First-principles data

orthorhombic yttrium tungstate; DD-r²SCANH with spin-orbit coupling; computed band-gap energy: 8.4 eV
Sc23Ga7Sn2O48 in P1; hybrid DFT (HSE06); average volume per atom: 12 Å³/atom
Ir₄Si₃As₂Te₃ in P1̄, (1 0 0) surface; r²SCAN+rVV10; surface energy: 1.1 J/m^2
Hf₁₄Ge₃N₁₂ in P6̄m2; DFT (r2SCAN); average volume per atom: 13 Å³/atom
LiSr₇Ir₁₆O₄₈ in P31m; DFT (r2SCAN); ρ: 7.38 g cm⁻³; energy above the lowest-energy combination of other phases: 31 meV/atom; E_coh: 5.01 eV per atom
Cu₄O₄N in P1̄; r²SCAN+U+rVV10; net magnetic moment μ: 0.0 μB/atom
MnIn₁₄GeTe₈Se₁₆ in P1; r²SCAN+rVV10 (remark: the magnetic order is undecided); maximum atomic magnetic moment μ_max: 4.30 Bohr magnetons; magnetic polarization J: 0.04 T; min(E_non-FM) − EFM: 0.0 meV per magnetic atom
BaSrAlTaO₆ in F4̄3m; HSEsol; computed smallest valence-to-conduction band separation at the same k-point: 5.22 eV; ρ: 7.36 g cm⁻³; energy above the lowest-energy combination of other phases: 8 meV/atom